Co₅Ru₂ (space group R3̄m, no. 166) by DFT-PBEsol → atomic volume 11 Å^3/atom
Ga₃Ti₂Zn (space group P2/m, no. 10) by DFT-HSE06 → atomic volume 15 Å^3/atom
MnRhTe (space group F-43m) by WC (remark: doubtful: it includes the strain energy of another functional's geometry) → heat of formation -0.1 eV atom⁻¹
La8Ir3Te4Se (space group R-3m), neutral Ir vacancy, 32-atom cell by DFT-r2SCAN → average nearest-neighbor outward relaxation at the defect site 0.141 Å, maximum host-atom displacement 0.222 Å
Y2MnNi3Ga4 (space group P-4m2), neutral Ni vacancy (5-fold site), 30-atom cell by r2SCAN+rVV10 → DOS within ~0.4 eV of E_F 0.617 states/eV per atom, near-E_F spin polarization -1.63 %, net μ_spin per cell 10.42 Bohr magnetons, maximum atom-resolved spin moment 3.758 Bohr magnetons
germanium(II) sulfide, 2D slab by WC → ionization energy 4.6 eV
Sr3NiAu (space group C2/m), (010) surface, 8.2 Å film by r2SCAN+rVV10 → calculated band gap 0.0 eV
Cs₂F₄O₂Te (010) surface (space group C2/m, no. 12), d_slab = 9.4 Å by r2SCAN+D4 → calculated band gap 3.9 eV
Cu₄Pt₅W (space group P4/mmm, no. 123) by r2SCAN+SOC → calculated band gap 0.0 eV
BiLaO₆SrZr (space group R3, no. 146) by DFT-HSE06 → heat of formation -2.9 eV atom⁻¹
vanadium(II) sulfide (space group P6̄m2, no. 187), Ti incorporated on the vanadium sublattice (Ti_V), 1 of 18 replaced by DFT-r2SCAN → a 3.151 Å, lattice constant c 3.077 Å, average bond length at the dopant site (6 nearest neighbors) 2.407 Å, per-atom volume change ΔV/V_0 0.754 %
CoAg3Ti2Al2 (space group C222) by DFT (LDA) (remark: doubtful: it includes the strain energy of another functional's geometry) → ΔE_mix vs. C222 CoAg₃Al₄ and C222 CoAg₃Ti₄ -68.25 meV per atom
C₃NTi₄ (space group Pm3̄m, no. 221), neutral Ti vacancy (V_Ti) (next to 6 C), 32-atom supercell, referenced to the pure elements by AM05 (remark: doubtful: it includes the strain energy of another functional's geometry) → energy of formation 8.5 eV
MgO₄Ru (space group I4₁/a, no. 88) by DFT-PBEsol → net magnetic moment μ 0.2 μB/atom
FrK2F3 (space group P-3m1) by DFT-HSE06 → heat of formation -2.7 eV atom⁻¹
B1 aluminium nitride, As incorporated on the N sublattice (As_N), 1 of 27 replaced by DFT-r2SCAN → substitutional energy 9.1 eV
Cd4SnS5 (space group I4/mmm), neutral Cd vacancy (site 2 of 2), 50-atom cell, from the pure elements by PET-OMat-S (machine-learned potential) → energy of formation 0.9 eV
CoCuSn₄ (101) surface (space group P4/mmm, no. 123), d_slab = 7.2 Å by DFT-r2SCAN (remark: doubtful: the cells may be in different spin or electronic states, so their differences needn't come from the stated change) → specific surface energy 0.6 J/m^2
Ga₃Sr₂ (space group Cmcm, no. 63) by DFT-PBEsol → DOS within ~0.4 eV of E_F 0.615 states/eV per atom
Cu2CdSiS2Se2 (space group C2), Bi substituting for Cd, 1 in 4 by DFT-r2SCAN → substitutional energy 2.3 eV
Te2Se, neutral Te vacancy (6-fold site) in a sheet, 48-atom cell by DFT-r2SCAN (remark: doubtful) → CBM depth below vacuum 4.8 eV
Ga₃PdPt₄Sr₂ (space group P4̄m2, no. 115), Si incorporated on the Ga sublattice (Si_Ga) (8-fold site), 1 of 12 replaced by DFT (LDA) → DOS within ~0.4 eV of E_F 0.440 states/eV per atom
HfZrNbN3 (space group P-6m2), neutral Zr vacancy, 48-atom cell by MS1 → DOS within ~0.4 eV of E_F 0.279 states/eV per atom
CLaZn (space group C2/m, no. 12), Cu incorporated on the Zn sublattice (Cu_Zn), 1 of 8 replaced by DFT-PBEsol → substitutional energy 0.3 eV
MgMoRh2 (space group P4/mmm), Ca substituting for Mg, 1 in 8 by DFT-PBEsol → substitutional energy 1.1 eV
AlGa₅N₃P₃ (space group Cm, no. 8) by DFT-HSE06 → calculated widest band gap in the vicinity of the Fermi level 0.931 eV, calculated E_LUMO − E_HOMO 0.931 eV
Ir8Pt (space group I4/mmm), neutral O interstitial, 27-atom cell by DFT-PBEsol → DOS within ~0.4 eV of E_F 0.979 states/eV per atom
Al₆Ir₅Rh (010) surface (space group Cmmm, no. 65), d_slab = 12.7 Å by MS0 → DOS within ~0.2 eV of E_F 0.297 states/eV per atom
CuHfInNi (space group P3̄m1, no. 164), Ta incorporated on the Hf sublattice (Ta_Hf), 1 of 8 replaced by DFT-r2SCAN → substitutional energy 1.1 eV
AsPSb₄Y₆ (space group Cmmm, no. 65) by DFT (LDA) → DOS within ~0.4 eV of E_F 0.137 states/eV per atom, ΔE_mix vs. I4/mmm Y₃PSb₂ and I4/mmm Y₃AsSb₂ 0.710 meV per atom
Br₆CaPb₂, Te incorporated on the Br sublattice (Te_Br) (next to 3 Pb) in a sheet, 1 of 18 replaced by DFT-HSE06 → calculated widest band gap in the vicinity of the Fermi level 2.342 eV, calculated E_LUMO − E_HOMO 1.042 eV, net μ_spin per cell 1 Bohr magnetons, maximum atom-resolved spin moment 0.568 Bohr magnetons
LiIrPb2O6 (space group R3), Mg substituting for Li, 1 in 4 by DFT-HSE06 → DOS within ~0.4 eV of E_F 0.287 states/eV per atom